F-covered (5.1 per nm²) rearranged C54-TiSi<sub>2</sub>(001), starting from the bare surface (1.57 nm² cell) was studied in r²SCAN+rVV10 (remark: a rebuilt layer, which a real surface needn't reach), where its work function equals 6.05 eV and its ΔWF vs. unmodified surface equals 1.54 eV.
A free-standing 0.67 nm thick (0001) film of Re (P63/mmc) (3 atomic layers) was studied in RPBE on rescaled r²SCAN geometries (remark: this method missed its lab check on elements' work functions), where its work function equals 4.89 eV.
initially bare Rh(111), after adsorbing 12.1 F per nm² (0.75 nm² cell) was studied in r²SCAN+rVV10 (remark: a rebuilt layer, which a real surface needn't reach; r2SCAN+rVV10's magnetism here may be an artefact; this method missed its lab check on level shifts), where its work function equals 6.75 eV and its ΔWF vs. unmodified surface equals 1.51 eV.
gold (100) surface, bare before adsorption, with 0.7 × 10¹⁴ Cl atoms/cm² adsorbed (1.34 nm² cell) was studied in r²SCAN+rVV10 (remark: this method missed its lab check on level shifts), where its work function equals 5.35 eV and its ΔWF vs. unmodified surface equals 0.23 eV.
HfN (100) surface, no adsorbates (0.81 nm² cell) was studied in rev-vdW-DF2//r²SCAN+rVV10, where its work function equals 2.84 eV.
Within r2SCAN, a free-standing 0.57 nm diameter [110] nanowire of OsAl (Pm-3m) (8 atoms per repeat, as Al4Os4) (remark: this method missed its lab check on elements' work functions; partly reconstructed from the ideal cut; counted from a Fermi level inside its gap) is found to have a work function of 4.33 eV.
niobium (110) surface, bare before adsorption, with 1.1 × 10¹⁴ N atoms/cm² adsorbed (0.92 nm² cell) was studied in rev-vdW-DF2//r²SCAN+rVV10 (remark: r2SCAN+rVV10 missed its lab check on level shifts), where its work function equals 4.67 eV and its ΔWF vs. unmodified surface equals -0.05 eV.
An unsupported (100) film with a thickness of 1.28 nm, made of orthorhombic nickel monosilicide (NiSi) (Pnma, no. 62) (20 atomic layers, both faces Si-terminated and cut 0.87 Å above the next Ni layer, with 5.4 F atoms/nm² adsorbed in an ordered layer on the top face) was studied in r2SCAN (remark: this method missed its lab check on elements' work functions), where its WF (avg. of top and bottom faces) equals 5.44 eV.